Simulation summary

crystal, space group, theory, mean distance from the Nb site to its 4 nearest neighbours [Å]
Cu2Nb2O7, "C2, no. 5", DFT (PBE), 1.862
NbSiC2, "Pm, no. 6", DFT (r2SCAN), 2.091